First-principles data

gas-phase dissociative electron attachment e⁻ + MeSH → CH3 + SH⁻, parent molecule: methanethiol | CCSD(T)//ωB97X-D3(BJ) (remark: not checked against measurements) | thermodynamic threshold energy at 0 K: 0.85 eV
the gas-phase ion-pair formation e⁻ + nOctSH → CH3CH2CH2CH2CH2CH2CH2CHSH⁺ + H⁻ + e⁻, parent molecule: 1-octanethiol | B2GP-PLYP-D3(BJ)//ωB97X-D3(BJ) (remark: not checked against measurements) | thermodynamic threshold energy at 0 K: 9.97 eV
electron-attachment-induced OH loss from gas-phase Sc(OH)₃ giving Sc(OH)₂⁻ | r2SCAN-D4//ωB97X-D3(BJ) (remark: not checked against measurements) | thermodynamic threshold energy at 0 K: 4.86 eV
gas-phase dissociative electron attachment e⁻ + SnMe3(GeH3) → SnMe3⁻ + GeH3 | ωB97M-V//ωB97X-D3(BJ) (remark: not checked against measurements) | thermodynamic threshold energy at 0 K: 1.20 eV
ion-pair production in the gas phase (e + RuCl₂(NH₂) → NH₂⁺ + RuCl₂⁻ + e) | CCSD(T)//ωB97X-D3(BJ) (remark: not checked against measurements) | thermodynamic threshold energy at 0 K: 10.67 eV
gas-phase dissociative electron attachment e⁻ + Se(OH)(OMe) → Se(OH)⁻ + OCH3 | r2SCAN-D4//ωB97X-D3(BJ) (remark: not checked against measurements) | thermodynamic threshold energy at 0 K: 0.58 eV
gas-phase electron–GaH₃(CO) collision process yielding the GaH₂(CO)⁺ fragment ion, a neutral H atom and 2 free electrons | PBE0-D3(BJ)//ωB97X-D3(BJ) (remark: not checked against measurements) | thermodynamic threshold energy at 0 K: 9.89 eV
dissociative attachment process e + TaCl₄(OCH₂CF₃) → Cl + TaCl₃(OCH₂CF₃)⁻ in the gas phase | ωB97M-V//ωB97X-D3(BJ) (remark: not checked against measurements; far from the other functionals; spin-contaminated) | thermodynamic threshold energy at 0 K: 1.84 eV
electron-induced dipolar dissociation of gaseous LuCl₃ into Cl⁻ and LuCl₂⁺ | r2SCAN-D4//ωB97X-D3(BJ) (remark: not checked against measurements) | thermodynamic threshold energy at 0 K: 8.62 eV
dissociative attachment process e + MoF₅ → F + MoF₄⁻ in the gas phase | PBE0-D3(BJ)//ωB97X-D3(BJ) (remark: not checked against measurements) | thermodynamic threshold energy at 0 K: 1.60 eV
the gas-phase ion-pair formation e⁻ + NbO(OMe)3 → Nb(OMe)3⁺ + O⁻ + e⁻ | r2SCAN-D4//ωB97X-D3(BJ) (remark: not checked against measurements) | thermodynamic threshold energy at 0 K: 11.94 eV
dissociative attachment process e + SeHBr → Br⁻ + SeH in the gas phase | PBE0-D3(BJ)//ωB97X-D3(BJ) (remark: not checked against measurements) | thermodynamic threshold energy at 0 K: -1.11 eV
gas-phase ion-pair formation e⁻ + SiH(OMe)3 → SiH(OMe)2⁺ + OCH3⁻ + e⁻ | CCSD(T)//ωB97X-D3(BJ) (remark: not checked against measurements) | thermodynamic threshold energy at 0 K: 10.08 eV
the gas-phase dissociative ionization e⁻ + Ru(EtCp)Et(CO)2 → Ru(EtCp)(CO)2⁺ (rearranged) + C2H5 + 2 e⁻ | PBE0-D3(BJ)//ωB97X-D3(BJ) (remark: not checked against measurements) | thermodynamic threshold energy at 0 K: 8.79 eV
dissociative attachment process e + CH₃Br → H + CH₂Br⁻ in the gas phase | B2GP-PLYP-D3(BJ)//ωB97X-D3(BJ) (remark: not checked against measurements) | thermodynamic threshold energy at 0 K: 3.39 eV
the gas-phase dissociative ionization e⁻ + MoI4 → MoI3 + I⁺ + 2 e⁻ | PBE0-D3(BJ)//ωB97X-D3(BJ) (remark: not checked against measurements; includes a large, rough spin-orbit shift) | thermodynamic threshold energy at 0 K: 12.70 eV
the gas-phase dissociative ionization e⁻ + TiF2(NH2) → TiF2 + NH2⁺ + 2 e⁻ | ωB97M-V//ωB97X-D3(BJ) (remark: not checked against measurements) | thermodynamic threshold energy at 0 K: 15.18 eV
the gas-phase dissociative ionization e⁻ + TaH2F2 → TaHF2 + H⁺ + 2 e⁻ | ωB97M-V//ωB97X-D3(BJ) (remark: not checked against measurements; a ground state's spin is unsure) | thermodynamic threshold energy at 0 K: 16.54 eV
the gas-phase dissociative ionization e⁻ + SeCl(NH2) → SeCl⁺ + NH2 + 2 e⁻ | r2SCAN-D4//ωB97X-D3(BJ) (remark: not checked against measurements) | thermodynamic threshold energy at 0 K: 11.73 eV
appearance of H⁺ from gaseous Si(O)H₂ under electron impact (co-products: Si(O)H + 2 e⁻) | B2GP-PLYP-D3(BJ)//ωB97X-D3(BJ) (remark: not checked against measurements) | thermodynamic threshold energy at 0 K: 17.01 eV
gas-phase dissociative ionization e⁻ + WCp2H2 → WCpH2⁺ + Cp + 2 e⁻ | ωB97M-V//ωB97X-D3(BJ) (remark: not checked against measurements) | thermodynamic threshold energy at 0 K: 12.24 eV
the gas-phase dissociative ionization e⁻ + BMe2(NHMe) → BMe2 + NHMe⁺ (rearranged) + 2 e⁻ | r2SCAN-D4//ωB97X-D3(BJ) (remark: not checked against measurements) | thermodynamic threshold energy at 0 K: 11.40 eV
gas-phase ion-pair formation e⁻ + Si(OH)2(OMe) → Si(OH)2⁺ + OCH3⁻ + e⁻ | ωB97M-V//ωB97X-D3(BJ) (remark: not checked against measurements) | thermodynamic threshold energy at 0 K: 10.28 eV
electron-induced dipolar dissociation of gaseous BH₂(NH₃) into H⁻ and BH(NH₃)⁺ | CCSD(T)//ωB97X-D3(BJ) (remark: not checked against measurements) | thermodynamic threshold energy at 0 K: 9.62 eV
gas-phase dissociative ionization e⁻ + GeMe2(CF3) → GeMe2 + CF3⁺ + 2 e⁻ | r2SCAN-D4//ωB97X-D3(BJ) (remark: not checked against measurements; a structure keeps a stray imaginary mode) | thermodynamic threshold energy at 0 K: 11.26 eV
gas-phase electron–GaFI₂ collision process yielding the GaI₂⁺ fragment ion, a neutral F atom and 2 free electrons | CCSD(T)//ωB97X-D3(BJ) (remark: not checked against measurements) | thermodynamic threshold energy at 0 K: 12.47 eV
the gas-phase dissociative electron attachment e⁻ + GaH → Ga + H⁻ | CCSD(T)//ωB97X-D3(BJ) (remark: not checked against measurements) | thermodynamic threshold energy at 0 K: 2.08 eV
appearance of H⁺ from gaseous AsH₂(SH) under electron impact (co-products: AsH(SH) + 2 e⁻) | ωB97M-V//ωB97X-D3(BJ) (remark: not checked against measurements) | thermodynamic threshold energy at 0 K: 16.31 eV
gas-phase dissociative electron attachment e⁻ + SiH(OMe)2 → SiH(OMe)⁻ + OCH3 | PBE0-D3(BJ)//ωB97X-D3(BJ) (remark: not checked against measurements) | thermodynamic threshold energy at 0 K: 2.78 eV
dissociative attachment process e + RhOCl → Cl + RhO⁻ in the gas phase | PBE0-D3(BJ)//ωB97X-D3(BJ) (remark: not checked against measurements) | thermodynamic threshold energy at 0 K: 1.96 eV
gas-phase dissociative ionization e⁻ + WO2(OEt)2 → WO(OEt)2⁺ + O + 2 e⁻ | B2GP-PLYP-D3(BJ)//ωB97X-D3(BJ) (remark: not checked against measurements) | thermodynamic threshold energy at 0 K: 14.05 eV
electron-induced dipolar dissociation of gaseous ReOF₂ into O⁻ and ReF₂⁺ | PBE0-D3(BJ)//ωB97X-D3(BJ) (remark: not checked against measurements) | thermodynamic threshold energy at 0 K: 14.31 eV